Calculations on the complex formed by nitrogen substituting for oxygen and silicon substituting for germanium (N(O)–Si(Ge)) in rutile germanium dioxide in P4_2/mnm, tetragonal (charge 0, spin 1/2, about C2v symmetry, nucleus: Ge with 6 O at 1.88 to 1.93 Å, 4.41 Å from the atom with the most spin) with hybrid DFT (HSE06) (remark: the isotropic part lacks core polarization) yield a germanium-73 hyperfine tensor eigenvalue closest to zero of 1.12 MHz, an intermediate-magnitude principal value of the ⁷³Ge hyperfine tensor of 1.13 MHz and a ⁷³Ge principal hyperfine coupling constant (largest in magnitude) of 1.22 MHz.
With hybrid DFT (HSE06), we obtain for the complex formed by a substitutional nitrogen dopant and an oxygen interstitial (N(Ge)–O(i)) in diamond-cubic germanium (at the measured lattice, charge 0, spin 1/2, about C1 symmetry, nucleus: Ge with 3 Ge at 2.45 Å, with the most spin) (remark: the isotropic part lacks core polarization) a germanium-73 hyperfine tensor eigenvalue closest to zero of -166 MHz, an intermediate-magnitude principal value of the ⁷³Ge hyperfine tensor of -166 MHz and a ⁷³Ge principal hyperfine coupling constant (largest in magnitude) of -234 MHz.